Crystal  Symmetry  System  Method  Remark  Result
MgHfNi4  F-43m  neutral Mg vacancy, 24-atom cell  DFT (PBEsol)  -  DOS within ~0.4 eV of EF 0.787 states/eV per atom
Zr2TaSe6  P-1  Br_Se center (next to 2 Ta and 1 Zr), 1-in-24 replacement  HSE06+D3(BJ)  -  DOS within ~0.4 eV of EF 0.242 states/eV per atom
Cs2TaCl6  P-3m1  -  DFT-LDA  -  DOS within ~0.4 eV of EF 0.715 states/eV per atom
VMoIr6  P-6m2  -  DFT-LDA  -  DOS within ~0.4 eV of EF 0.559 states/eV per atom
Ru2Si  Pnma  -  MGGAC  -  DOS within ~0.4 eV of EF 0.732 states/eV per atom
A15 Mo3Ge  Pm-3n  Rh substituting for Mo, 1 in 24  r2SCAN-L  -  DOS within ~0.4 eV of EF 0.569 states/eV per atom
Ta4BiS7  R-3m  two widely spaced dopants  TM  -  DOS within ~0.4 eV of EF 0.502 states/eV per atom
Sr2Au4Ge3Sb  C222  La_Sr center, 1-in-6 replacement  HSE06 hybrid DFT  -  DOS within ~0.4 eV of EF 0.310 states/eV per atom
Ca2CuO3  Immm  P_O center (next to 2 Cu), 1-in-15 replacement  r2SCAN+D3(BJ)  doubtful: the average over energy may be far from the value at the Fermi level itself, and can even change the other way  DOS within ~0.4 eV of EF 0.198 states/eV per atom
TaMoS2Te2  Pm  -  rVV10  -  DOS within ~0.4 eV of EF 0.608 states/eV per atom; polycrystalline shear modulus in the Voigt-Reuss-Hill approximation 23.10 GPa; Hill-averaged Young's modulus 58.16 GPa; Voigt-Reuss-Hill Poisson ratio ν_VRH 0.259
Ti3Ta2Ge3  P63/mcm  neutral Ti-on-Ge antisite, 32-atom cell  TM  -  DOS within ~0.4 eV of EF 0.717 states/eV per atom
Ba2UCoO6  Fm-3m  Nb substituting for U, 1 in 4  r2SCAN meta-GGA  doubtful  DOS within ~0.4 eV of EF 0.322 states/eV per atom; spin polarization ratio near the Fermi energy -89.34 %